When AgTaWO6 (P-31c) is calculated with r2SCAN meta-GGA, the mean atomic volume is 13.2 Å3/atom.

We ran r2SCAN meta-GGA on K4Mg2SnGe (Amm2) and found that its mean atomic volume is 37.1 Å3/atom.